Computed values

* MnFeNi2P2 in Pmn21, +2% biaxial strain in the (001) plane: DFT (PBEsol) magnetization M 0.51 μB/atom